First-principles data

When Ti₅WC₂ (space group Pm) is calculated with AM05, the density of states within about 0.2 eV of the Fermi level is 0.758 states/eV per atom.
We ran MACE-MPA-0 (machine-learned potential) on InGa6As3Sb4 (space group R3m) and found that its formation energy is -0.2 eV/atom.
When Ba₂Ir₂Al₇In (space group P2/m) is calculated with DFT-HSE06, the volume is 22 Å³/atom.
We ran DFT-HSE06 on CaSbAsO6 (space group P312) and found that its computed smallest direct gap is 5.293 eV.
When Rh4NiCu (space group P3m1) (-0.8% uniaxial strain along [0001]) is calculated with DFT-PBEsol, the mean transverse strain is 0.234 %.
When ZnMn2TiO6 (space group R3) (-1.5% biaxial strain in the (0001) plane) is calculated with DFT-r2SCAN, the computed band gap is 1.1 eV.
We ran rev-vdW-DF2 on Mg₂Al₂S₃Te₂ (space group P3̄m1) and found that its volume is 24 Å³/atom.
We ran PET-MAD-S 1.6 (machine-learned potential) on MgZr₂Mo (space group P4/mmm) and found that its elastic constant C44 is 34.67 GPa, its Poisson's ratio (Hill average) is 0.317, its longitudinal speed of sound in a polycrystal is 4.280 km/s, its transverse speed of sound in a polycrystal is 2.213 km/s and its elastic Debye temperature is 267.0 K.
When Ba3CaS4 (space group Pm-3m) is calculated with SevenNet-l3i5 (machine-learned potential), the volume is 32 Å³/atom.
We ran HSE06+D3 on Te2O2SeS (space group Pm) and found that its lattice constant b is 3.594 Å, its lattice constant c is 7.759 Å, its density is 5.406 g/cm³, its mean distance to the nearest neighbour is 2.121 Å, its β of the conventional cell is 97.13 ° and its shortest distance from S to its first shell of neighbours is 2.487 Å.
We ran DFT-r2SCAN on LaGaN₂ (space group P3₁21) (under uniaxial strain of -1.2% in the [0001] direction) and found that its electron effective mass is 1.01 m_e.
When MgCd2HgSTe3 (space group Pm) is calculated with DFT-PBEsol, the formation energy is -0.5 eV/atom.